Computed values

[PBEsol + Kubo-Greenwood] tantalum nitride Ta2N (space group #164), randomly distributed substitutional O on N sites, 12.1 defects per 100 lattice sites, i.e. 36% of the N sublattice, static lattice, directionally averaged (remark: not checked against measurements; the extrapolation to zero broadening is over 20% unsure; a cell changed shape, which a film might not allow): residual electrical resistivity = 19.4 μΩ cm, residual electrical resistivity normalized by defect concentration = 1.6 μΩ cm per % of sites
[RPBE//rev-vdW-DF2] CH3C(O)2CHC(CH3)O(ads) → CH3C(CH)O(ads) + CH3C(O)O(ads) on Ru(0001): activation barrier relative to the adsorbed reactant = 0.08 eV
[LDA on r2SCAN+rVV10 geometries] (31-40)-plane 180° domain wall of wz-LiI, IDB* domain wall, kink-to-kink distance 3½ cells, elementary step carried by the kinks already present (remark: not checked against measurements): domain-wall energy = 32.8 mJ/m², Peierls energy barrier for one-step translation of the whole domain wall = 17.1 mJ/m²
[HSE] wurtzite AlN, He interstitial, in the lowest-lying minimum on its diffusion path (remark: not checked against measurements): relaxation volume in charge state 0 = 3.1 Å³
[GGA-PBEsol] amorphous SiO2 with 4.1 OH per nm², band of the bend of OH bonded to Si (one mode per cell) at the reacting site after the step O-H* + O-Hf(NEtMe)3* → (O)2Hf(NEtMe)2* + HNEtMe (earlier: Hf(NEtMe)4 binds at O-H and loses NEtMe as HNEtMe), 1.5 nm² cell (remark: such values missed their lab check in r2SCAN+rVV10; one small patch, and a learned potential made the glass; the product may have lower forms): harmonic wavenumber = 917 cm⁻¹
[LAK on r2SCAN geometries] a-InGaZnO4 model prepared by cooling at 270 K/ps, In atom (bonded to 5 O and 1 H; to 6 O without the defect; 2.06 Å from the defect) at an O vacancy holding one H (charge -1; as H on metal; the missing O was bonded to 2 In and 2 Zn; nearest metals Zn at 1.8 Å, In at 2.1 Å, Zn at 2.1 Å, In at 2.4 Å and Ga at 3.3 Å) (remark: such values missed their lab check, which had only other elements; a learned potential made the glass; it may ionize in a larger cell; metals trap two of the electrons, and in HSE06 such forms are almost never as stable as charge +1): C_Q(¹¹⁵In) = 267 MHz
[ωB97X-D3(BJ)] gaseous In(SiHCl2)Cl2: electric dipole moment = 2.81 D
[r²SCAN] substitutional N on the O site plus added H near the a-SiO2/a-InGaZnO4 heterointerface (interface model 2), depth in a-InGaZnO4 = 1.5 Å, relative to interface 1 (remark: one site in one model; an unsure charge correction; the passivant doesn't stay bonded at the defect; a nearby site is lower; a lower state of another sort isn't counted; includes a wider rearrangement of the stack; its depth differs with its charge; not checked against measurements): Eb (positive if bound) vs. interstitial H 5.0 Å into amorphous InGaZnO4, EF at the valence band maximum of amorphous InGaZnO4 = 1.08 eV
[r2SCAN on r2SCAN+rVV10 geometries] adsorbate-free Co(0001), intact adsorbed Mo(CO)6, adsorbed at a surface density of 1.19 × 10¹⁴ per cm² (remark: at best metastable, as a reacted form is lower): work function (WF) of the surface with the adsorbed species = 5.27 eV
[scalar-relativistic ωB97M-V] Fe–Br pair (neutral atoms, isolated), lowest electronic state found, relative to the separated-atom limit (remark: not checked against measurements): interaction energy at a separation of 1.2 Å = 41.98 eV, interaction energy at a separation of 1.3 Å = 25.90 eV, interaction energy at a separation of 1.4 Å = 15.50 eV, interaction energy at a separation of 1.5 Å = 8.672 eV, interaction energy at a separation of 1.6 Å = 4.177 eV, interaction energy at a separation of 1.8 Å = -0.639 eV
[HISS] a Si vacancy near the interface of Si4O5N2 on Si(001), 8.9 Å into the Si from interface 2, at a site bonded to 4 Si (remark: one site in one model; a nearby site is lower; a lower state of another sort isn't counted; the same calculation in HSE06 missed its lab check): thermodynamic charge-state transition energy (+2/+1) from the top of the silicon valence band = 0.05 eV
[HSE] 2H-WSe2 (space group P63/mmc), Sb on W's site (remark: this method missed its lab check): highest stable defect charge state = 0.00 e